Calculated properties

| Formula | Case | Theory | Remark | Thermodynamic transition level ε(+1/0) relative to the Ge valence band maximum [eV] | Thermodynamic transition level ε(0/-1) relative to the Ge valence band maximum [eV] | Thermodynamic transition level ε(-2/-3) relative to the Ge valence band maximum [eV] |
|---|---|---|---|---|---|---|
| vacant Ge site near the boundary between GeO₂ and a Ge(001) substrate | Δz = 7.9 Å into Ge from interface 1, site with coordination 4 (all Ge) | r²SCAN | one site in one model; one charge is only metastable; not converged with the cell's size; the same calculation in HSE06 missed its lab check | -0.45 | -0.13 | 0.51 |